Calculated properties

hydroxylated (-111) face of monoclinic-phase HfO₂ bearing 2.3 terminal and 2.3 bridging OH groups per square nanometer, surface Hf atom (bonded to 6 O, and to N of the adsorbate; 1.8 Å below the adsorbate-free surface's top heavy atom) beside intact adsorbed benzotriazole, coverage 0.76 per nm²
functional: r²SCAN+rVV10
shortest bond length Hf-O: 2.05 Å
longest bond length Hf-O: 2.25 Å
bond length Hf-N (to the adsorbate): 2.42 Å